- AlIn2N3 (Cmc21), under biaxial strain of +1.5% in the (100) plane: PBEsol+D3 directionally averaged hole effective mass (harmonic mean) 0.253 m0, total energy per atom referenced to zero strain 5.346 meV/atom, average in-plane normal stress (+ tensile, − compressive) 4.174 GPa
- Ga2CdZn2GeO8 (Cm): WC directionally averaged hole effective mass (harmonic mean) 2.200 m0
- AlF3 (Pm-3m): PBEsol (remark: doubtful) directionally averaged hole effective mass (harmonic mean) 2.625 m0
- Ba4HfZrTi2O12 (Amm2), +1% biaxial strain in the (100) plane: r²SCAN (remark: doubtful) directionally averaged hole effective mass (harmonic mean) 1.387 m0
- Pb2Nb2O7 (Fd-3m), -2.4% biaxial strain in the (001) plane: LDA (remark: doubtful) directionally averaged hole effective mass (harmonic mean) 1.489 m0
- Ti2SrBaO6 (P4/mmm), uniaxial [001] strain of -3%: PBEsol directionally averaged hole effective mass (harmonic mean) 1.099 m0, total energy per atom referenced to zero strain 10.87 meV/atom, uniaxial stress (+ tensile, − compressive) -9.641 GPa
- Ba3ZrTi2O9 (Pmm2): PBEsol (remark: doubtful) directionally averaged hole effective mass (harmonic mean) 1.286 m0
- AlScCu2O4 (C2/m): PBEsol (remark: doubtful) directionally averaged hole effective mass (harmonic mean) 5.618 m0
- SnSi5C6 (Cm), under biaxial strain of -1% in the (001) plane: GFN1-xTB (tight binding) directionally averaged hole effective mass (harmonic mean) 0.775 m0, total energy per atom referenced to zero strain 3.365 meV/atom, average in-plane normal stress (+ tensile, − compressive) -4.759 GPa
- Zr2HfPb3O9 (P4/mmm): mBJ (remark: doubtful) directionally averaged hole effective mass (harmonic mean) 1.971 m0
- HfAg4Se2S2 (P-421m): PBEsol (remark: doubtful) directionally averaged hole effective mass (harmonic mean) 1.634 m0
- KLiSbNbO6 (R3): PBE directionally averaged hole effective mass (harmonic mean) 2.253 m0